Computed values

| Formula | Space group | Theory | Remark | Energy of formation [eV/atom] |
|---|---|---|---|---|
| Ta<sub>4</sub>V<sub>5</sub>WC<sub>5</sub> | P3m1, #156 | HSE06 | - | -0.59 |
| FeIrPt₆ intermetallic | I4/mmm | r2SCAN | - | -0.15 |
| SrMg2Ag4 | I4/mmm | HSE06 | doubtful: it includes the strain energy of another functional's geometry | -0.23 |
| BiSF | P3m1, #156 | r²SCAN+D3(BJ) | - | -1.39 |
| Ga<sub>6</sub>Te<sub>5</sub>Se | Cm, #8 | r²SCAN+D3(BJ) | - | -0.46 |
| NbAuAl | I4mm | PBEsol | - | -0.33 |
| AgCu2Al | P4mm | SevenNet-0 (machine-learned potential) | doubtful: it relaxed to a cell whose proportions differ from the given one's by over 8% | -0.08 |
| ordered Sn<sub>0.5</sub>Ge<sub>0.5</sub>Sb<sub>2</sub>Te<sub>4</sub> | Pm, #6 | SevenNet-l3i5+D3(BJ) (machine-learned potential) | - | -0.16 |
| CaMg<sub>2</sub>V<sub>2</sub>O<sub>8</sub> | R3m, #160 | HSE06 | - | -2.64 |
| MnNi<sub>2</sub>Zn | I4/mmm, #139 | HSE06 | doubtful: it includes the strain energy of another functional's geometry | -0.24 |
| AgIn<sub>3</sub> | P-6m2, #187 | PBEsol | - | 0.04 |
| SrZn<sub>11</sub> | I4<sub>1</sub>/amd, #141 | r²SCAN+D4+SOC | doubtful: it includes the strain energy of another functional's geometry | -0.20 |